Compound & Space group & Method & Frequency of the lowest Γ-point optical mode (negative values denote imaginary frequencies) [1/cm] \\
\hline
PdCu7 & Fm-3m & GGA-PBEsol & 106.3 \\